- cubic Au(110)/orthorhombic Cu2HgSiS4(010) junction: r2SCAN+rVV10 (remark: this method failed a lab check: work of separation) W_sep 0.909 J m⁻²